First-principles data

| Formula | Space group | Case | Theory | Average isomer shift relative to the SmPd3 source [mm/s] |
|---|---|---|---|---|
| Gd3Si6N11 | P4bm | 155Gd Mössbauer resonance | r²SCAN | 0.55 |
| Gd2Ag2SeS3 | Cm | 155Gd Mössbauer resonance | r²SCAN | 0.53 |